| Crystal | Space group | Case | Theory | Remark | Defect formation energy at mid-gap [eV] | Stable charge state q at midgap EF [e] |
|---|---|---|---|---|---|---|
| 2H-MoS2 | P63/mmc | Bi on Mo's site, with the pure elements as reservoirs | r2SCAN+rVV10 with HSE06 band edges | not checked against measurements | 6.61 | -1 |